First-principles data

DFT (LDA) run on AgAlSe4Si (I-4) finished: formation energy per atom = -0.51 eV/atom